{"compound": "transition state for conversion of SiH(CH3)3 and HCOOH into Si(CH3)3(OCHO) and H2 by homogeneous vapor-phase protonolysis", "system": "singlet path", "method": "ωB97X-D3(BJ)", "length of the breaking Si–H bond [angstrom]": 1.74, "Mayer bond order of the breaking Si–H bond": 0.42, "length of the breaking H–O bond [angstrom]": 1.34, "Mayer bond order of the breaking H–O bond": 0.31, "forming Si–O bond length [angstrom]": 1.99, "Mayer bond order of the developing silicon–oxygen bond": 0.61}
{"compound": "gas-phase oxidative addition IrCp + SiH4 → IrH(SiH3)Cp", "method": "ωB97X-D3(BJ)", "Si–H distance in the product (broken bond) [angstrom]": 2.58, "BO_Mayer(Si–H) of the broken bond in the product": 0.07, "Ir–Si internuclear separation for the product's new bond [angstrom]": 2.34, "MBO(Ir–Si) for the new bond in the product": 1.01, "Ir–H internuclear separation for the product's new bond [angstrom]": 1.61, "MBO(Ir–H) for the new bond in the product": 0.87}
{"compound": "gas-phase reaction SiHCl3 + (CH3)3CNH2 → SiCl3NHC(CH3)3 + H2", "method": "ωB97X-D3(BJ)", "r(Si–H) of the reacting bond in the first reactant [angstrom]": 1.47, "Mayer's bond order for the reacting silicon-hydrogen bond in the first-listed reactant": 0.94, "Si partial charge in the first reactant (Hirshfeld scheme) [e]": 0.35, "internuclear distance of the reacting H–N bond in the second reactant [angstrom]": 1.02, "Mayer bond order of the reacting H-N bond in the second reactant": 0.99}
{"compound": "second transition state in the aqueous oxidation of the Si-H bond of SiH(GeH3)F-H (a cluster model of SiGe) by H2O2", "system": "3 further explicit waters, etchant at 1 mol/L, multistep oxidation; at this point: H-O forms, Si-H breaks and O-O breaks", "method": "B3LYP-D4/C-PCM", "Si–H distance to the leaving group [angstrom]": 1.560, "magnitude of the imaginary frequency ν‡ [cm⁻¹]": 626}